Calculated properties

With scalar-relativistic CCSD(T), we obtain for the Ar–Ge pair (neutral atoms, isolated) (lowest-energy state found, with respect to the isolated atoms) (remark: not checked against measurements) an interaction energy (0.9 Å apart) of 149.0 eV, an interaction energy (1 Å apart) of 100.7 eV, an interaction energy (1.1 Å apart) of 68.04 eV, an interaction energy (1.2 Å apart) of 45.76 eV, an interaction energy (1.3 Å apart) of 30.69 eV and an interaction energy (1.4 Å apart) of 20.61 eV. Calculations on the metal atom (of those within 4 Å) whose 1s level changes most at an O vacancy (charge +2) in amorphous phase of In-Ga-Zn-O with 5:1:3 cation stoichiometry with HSE06 on r²SCAN geometries (remark: such values missed their lab check; a learned potential made the glass; most sites include a lasting rearrangement of the glass) yield a size of the quadrupole coupling C_Q of ⁶⁷Zn (mean over 6 sites where that is Zn) of 46.6 MHz, a size of the quadrupole coupling C_Q of ⁶⁷Zn (lowest of 6 sites where that is Zn) of 19.2 MHz, a size of the quadrupole coupling C_Q of ⁶⁷Zn (highest of 6 sites where that is Zn) of 56.5 MHz and a scatter (1σ) of the size of the quadrupole coupling C_Q of ⁶⁷Zn (over 6 sites where that is Zn) of 13.8 MHz. Calculations on CH2NC adsorbed on Co/Si-terminated CoSi(100) with rev-vdW-DF2 yield a shortest bond from adsorbate C to surface Co of 1.81 Å, a shortest bond from adsorbate C to surface Si of 2.02 Å, a longest C-N bond length within the adsorbate of 1.43 Å and a C-H bond length within the adsorbate of 1.10 Å. Calculations on CF$_{3}$/α-Al$_{2}$O$_{3}$(0001) (clean surface) (non-dissociative adsorption, θ = 0.73 nm⁻²) with r²SCAN+rVV10 (remark: not checked against measurements) yield an adsorption energy (negative if bound) of -0.45 eV. Calculations on a Zn atom (neighbours O at 1.94, 1.98, 2.00 and 2.05 Å; H at 1.77 Å; nearest metal Zn at 2.71 Å; 1.77 Å from the defect) at interstitial H (charge 0; as H on metal; nearest metals Zn at 1.8 Å, Zn at 1.8 Å, Zn at 1.9 Å, Zn at 2.8 Å and In at 3.2 Å) in amorphous InZnO_x (In/Zn = 1/2) with LAK on r²SCAN geometries (remark: a learned potential made the glass; this form is never the stable one in HSE06) yield a net s spin on the atom (in its PAW sphere) of -0.007 electrons, a net p spin on the atom (in its PAW sphere) of -0.004 electrons and a net d spin on the atom (in its PAW sphere) of 0.071 electrons. With HSE06-D3//r²SCAN+rVV10, we obtain for GaEt3 adsorbed on bare α-quartz SiO2(0001), closed by siloxane bridges (non-dissociative adsorption, θ = 0.70 nm⁻²) (remark: not checked against measurements) an adsorption energy (negative if bound) of -0.76 eV. Calculations on N on Ga's site in wurtzite GaN in P63mc (charge 0, C3v symmetry, local vibrational mode: the 3rd highest of 4 found about its light atoms, 2-fold degenerate, in a phonon gap) with r²SCAN (remark: the structure may be metastable in r2SCAN; further local modes may be missing; may depend on the cell's size and k-points) yield a share of the mode's kinetic energy (on the defect's N) of 0.28, a share of the mode's kinetic energy (on an N 1.55 Å from the defect's N, the highest in share of 3 such) of 0.26, a share of the mode's kinetic energy (on an N 1.55 Å from the defect's N, the 2nd highest in share of 3 such) of 0.20 and a share of the mode's kinetic energy (on an N 1.55 Å from the defect's N, the 3rd highest in share of 3 such) of 0.17. Calculations on the reaction cyclo[CH2CH2CH2CH2CH]* → cyclo[CH2CH2CH2CHCH]* + H* on Si-terminated Mo3Si(110) with RPBE//rev-vdW-DF2 (remark: not checked against measurements) yield a reaction energy (each species adsorbed separately) of 0.84 eV. Calculations on R3c LiTaO$_{3}$ with a 180° domain wall on (10$\bar{1}$0) (X-type domain wall, biaxial strain +2% (⊥ c)) with r²SCAN+rVV10 yield a wall width 2ξ of a tanh profile of 2.5 Å. With rev-vdW-DF2, we obtain for SiClF$_{3}$* → SiF$_{3}$* + Cl* on the Si/Ti-terminated C54-TiSi$_{2}$(131) surface (lattice parameters a < b < c) (remark: this method missed its lab check) an activation barrier from the adsorbed reactant of 0.13 eV and an energy of the transition state relative to the gas-phase reactant of -0.47 eV. Calculations on a tin dopant on a niobium site (Sn$_{Nb}$) in B-Nb$_{2}$O$_{5}$ with HSE06 yield a distance from the Sn atom to its nearest neighbour, O (charge +1) of 1.94 Å, a displacement of the Sn atom from the lattice site (charge +1) of 0.21 Å, a distance from the Sn atom to its nearest neighbour, O (charge 0) of 2.00 Å, a displacement of the Sn atom from the lattice site (charge 0) of 0.20 Å, a distance from the Sn atom to its nearest neighbour, O (charge -1) of 1.98 Å and a displacement of the Sn atom from the lattice site (charge -1) of 0.12 Å. With LAK on r²SCAN geometries, we obtain for an In atom (bonded to 5 O; to 6 O without the defect; 2.46 Å from the defect) at an O vacancy holding one H (charge +1; as H on metal; the missing O was bonded to 3 In and 1 Zn; nearest metals Zn at 1.7 Å, In at 2.2 Å, In at 2.5 Å, In at 2.6 Å and In at 3.4 Å) in amorphous phase of In-Ga-Zn-O with 3:1:2 cation stoichiometry (remark: such values missed their lab check, which had only other elements; a learned potential made the glass; includes a lasting rearrangement of the glass) a quadrupole coupling C_Q of ¹¹⁵In of 196 MHz. With RPBE+D4, we obtain for S substituting for Sc at the coincidence interface of Al3Sc(111) with two sheets of graphene (one solute atom per 0.87 nm², matched at 3:16 surface cells, rotated by 30°, graphene strained by 1.8% and 1.8%) (remark: the same calculation in r2SCAN missed its lab check; an idealized interface, with no sites tried inside the graphene) a Rice-Wang change in the work of separation per solute atom (negative if embrittling) (solute on the Al3Sc fracture surface) of -0.04 eV. Calculations on one Na atom on free-standing monolayer 1H-MoS2 with two S vacancies, one in each face and as close as they can be (where it lands, in a periodic sheet of 79 atoms) with HSE06+rVV10 on r²SCAN+rVV10 geometries yield a highest filled level relative to the vacuum (on the atom's side) of -5.22 eV and a lowest empty level relative to the vacuum (on the atom's side) of -4.01 eV. With r²SCAN, we obtain for a Ga atom (bonded to 5 O at 1.84 to 2.07 Å) in InGaZnO$_{4}$ in a low-density amorphous state at 4.75 g/cm³ (pristine structure from quench run 5) (remark: such values missed their lab check; a learned potential made the glass) a quadrupole coupling C_Q of ⁷¹Ga of -9.8 MHz and a field-gradient asymmetry η of 0.22. With r²SCAN, we obtain for an In atom (bonded to 6 O; 2.99 Å from the defect) at an O vacancy holding two H (charge +2; as one H on metal and a hydroxyl; the missing O was bonded to 1 In, 1 Ga and 2 Zn; nearest metals In at 1.8 Å, Zn at 2.0 Å, Zn at 2.2 Å, Ga at 2.4 Å and Zn at 3.6 Å) in amorphous phase of In-Ga-Zn-O with 2:1:1 cation stoichiometry (remark: not checked against measurements; a learned potential made the glass; without the cell's charged background, about 0.2 eV higher per unit of positive charge; with the core hole its sign may differ) an initial-state In 1s binding-energy shift (relative to its element's mean in the defect-free film) of -0.27 eV and an initial-state In 1s binding-energy shift (relative to the same atom without the defect) of 0.47 eV. With LC-ωPBE-D3(BJ)/SMD//B3LYP-D4, we obtain for the aqueous cleavage of the Si-F bond of Si(OSiH3)2(OH)-F (a cluster model of fluorinated SiO2) by acid hydrolysis with H3O⁺ (3 further explicit waters, etchant at 1 mol/L, associative path) (remark: this method missed its lab check; probably too high, as the hydronium must stay beside the bond) a Gibbs energy barrier at 25 °C (largest rise from the reactants or any minimum reached first) of 92.3 kJ/mol and a log10 of the Eyring rate per bond in s⁻¹ (25 °C, 1 mol/L of etchant) of -3.4. With LAK on r²SCAN geometries, we obtain for an O atom (bonded to 2 In and 1 Ga; 3.08 Å from the defect) at an O vacancy holding one H (charge +1; as H on metal; the missing O was bonded to 1 In and 3 Ga; nearest metals Ga at 1.8 Å, In at 2.0 Å, Ga at 2.5 Å, Ga at 2.7 Å and Ga at 3.0 Å) in amorphous InGaO_x (In/Ga = 1/1) (remark: such values missed their lab check; a learned potential made the glass) a quadrupole coupling C_Q of ¹⁷O of 5.75 MHz. Calculations on an O atom (bonded to 3 In and 1 Zn; 3.35 Å from the defect) at interstitial H (charge +1; as a hydroxyl; nearest metals In at 2.5 Å, In at 2.6 Å, In at 2.9 Å, In at 3.2 Å and Zn at 3.2 Å) in amorphous InZnO_x (In/Zn = 1/1) with LAK on r²SCAN geometries (remark: such values missed their lab check; a learned potential made the glass; includes a lasting rearrangement of the glass) yield a quadrupole coupling C_Q of ¹⁷O of 1.76 MHz. Calculations on HF-mediated Si–N bond cleavage in the Si(NH$_{2}$)$_{2}$F-NHSiH$_{3}$ cluster model of SiN_x in water (3 additional explicit H₂O, etchant at 1 mol L⁻¹, associative reaction path) with DLPNO-CCSD(T)/CBS//B3LYP-D4 plus ωB97M-V/SMD solvation (remark: this method missed its lab check; the change with temperature is unreliable; probably overstates the barrier, as another protonated group would leave first; another path, with a much lower barrier, may be taken instead; ωB97M-V's Si-N barriers are far below those from measured etch rates) yield a log10 of the Eyring rate per bond in s⁻¹ (80 °C, 1 mol/L of etchant) of 3.1. With RPBE//r²SCAN+rVV10, we obtain for the reaction HfCl3* → HfCl2* + Cl* (further dissociation; following HfCl4 → HfCl3* + Cl*; the grafted Hf is bonded to one N of the surface) on pristine TiN(100) surface (in-plane supercell area 1.16 nm²) (remark: not checked against measurements; a lower path may exist) a reverse barrier of 0.16 eV. Calculations on aluminum diffusion via vacancies in TaC in Fm$\bar{3}$m (occupying the Ta lattice site, associated with a missing Ta atom) with optB86b-vdW on r²SCAN geometries (remark: the same calculation in r2SCAN missed its lab check) yield an activation energy of diffusion at a fixed vacancy concentration of 5.15 eV. Calculations on CaNi$_{2}$P$_{2}$ in I4/mmm ((101) single crystal, in-plane transport perpendicular to [010], fully diffuse surface scattering (p = 0)) with r²SCAN + a Boltzmann size-effect model (remark: not checked against measurements; its bulk resistivity comes from a calculation that missed its lab check) yield a square-wire resistivity at 295 K (5 nm wide) of 27.7 μΩ cm, a square-wire resistivity at 295 K (10 nm wide) of 19.2 μΩ cm and a square-wire resistivity at 295 K (20 nm wide) of 14.8 μΩ cm. With r²SCAN+rVV10, we obtain for wurtzite AlN doped with 16.7% Gd on the cation sites ((0001) film, +1% epitaxial strain, one Al$_{40}$Gd$_{8}$N$_{48}$ SQS supercell, single-domain state) (remark: this method missed its lab check) a piezoelectric constant d33,f of a clamped film (along its normal) of 6.21 pm/V.